crystal; space group; case; method; remark; result
RuOsSi3; Pbcn; -; r2SCAN meta-GGA; -; "mass density 8.98 g/cm³; energy above the convex hull of competing phases 19 meV per atom; E_coh per atom 6.22 eV per atom"
O1-CoO2; P-3m1; -; r2SCAN+U+rVV10; without scattering by spins; "a-axis lattice thermal conductivity κ_lat at 300 K (r2SCAN+U, phonon BTE) 235.96 W/m·K; lattice thermal conductivity along the b axis at 300 K (BTE, r2SCAN+U) 235.96 W/m·K; c-axis lattice thermal conductivity at 300 K from the Boltzmann transport equation with r2SCAN+U 5.88 W/m·K; orientation-averaged κ_ph at 300 K with all elements monoisotopic (Boltzmann transport, r2SCAN with a Hubbard U correction) 159.65 W/m·K; largest eigenvalue of κ_lat (r2SCAN+U, phonon BTE, T = 300 K) 235.96 W/m·K"
SmAl2C2; P-3m1; -; r2SCAN meta-GGA; -; "energy width of the hyperbolic regime 1.20 eV; chroma C* 4; lightness L* 56; red–green coordinate a* -1; color coordinate b* -4; smallest principal value of ħω_p 1.82 eV"
(11-20)-oriented BiAsTe2S surface; R3m; -; r2SCAN+rVV10; -; specific surface energy 0.45 J m-2
Sr3Bi2O6; R3c; -; r2SCANh; -; computed energy gap 3.77 eV
CaBi2Te4; R-3m; -; HSE06 hybrid DFT; -; computed E_g (direct) 1.24 eV
SrCu2Al; P63/mmc; spin-orbit: if heavy; phonons alone in r2SCAN, at 300 K; -; "ρ_ph(300 K) from r2SCAN with any SOC correction 10.36 μΩ cm; conduction-electron mean free path at 300 K calculated with r2SCAN plus any correction for spin-orbit interaction 12.1 nm"
V3SbO10; P1; -; r2SCAN meta-GGA; -; "shear modulus μ 75 GPa; modulus of elasticity 186 GPa"